Calculated properties

| formula | symmetry | theory | result |
|---|---|---|---|
| CuBF5 | C2/c | r2SCAN and HSE06 | highest polar LO phonon frequency 1190 cm^-1 |
| Ag2IrMg2 | I4/mmm | r2SCAN | temperature coefficient of resistivity at 300 K 0.35 % per K; electrical resistivity at 77 K 1.2 μΩ cm; electrical resistivity ρ at 300 K of a 8 nm wire oriented along the most favourable of the three axes 20 μΩ cm; current-weighted electron mean free path at 300 K 21 nm; Drude relaxation time at 300 K 20 fs; κe (Wiedemann–Franz, 300 K) 120 W/m-K |